{"formula": "amorphous InGaZnO4 with a low mass density of 4.75 g cm⁻³", "case": "O atom (of a hydroxyl; neighbours Ga at 1.97 Å (which has 4 O), In at 2.14 Å (5 O), Zn at 2.47 Å (4 O); H at 0.981 Å; 0.98 Å from the defect) at interstitial H (charge +1; as a hydroxyl; nearest metals Ga at 2.4 Å, In at 2.7 Å, Zn at 2.9 Å, In at 2.9 Å and Zn at 3.2 Å)", "xc": "DFT-r2SCAN", "remark": "not checked against measurements; a learned potential made the glass; without the cell's charged background, about 0.2 eV higher per unit of positive charge; with the core hole its sign may differ", "O 1s binding energy shift without final-state effects, relative to the O average in the defect-free film [eV]": 1.40, "initial-state O 1s core-level binding energy shift relative to the same atom in the defect-free structure [eV]": 1.93}